| formula | space group | theory | remark | total magnetic moment per atom [Bohr magnetons per atom] |
|---|---|---|---|---|
| Pr2Ir3Ge5 | Ibam | r2SCAN | 4f moments left out | 0.00 |
| Ba2GaTe4 | P21/c | r2SCAN+rVV10 | - | 0.00 |
| Lu2Zr2O7 | C2/m | r2SCAN | - | 0.00 |
| Zr4CoAg | P4/mmm | r2SCAN | the magnetic order is undecided | 0.00 |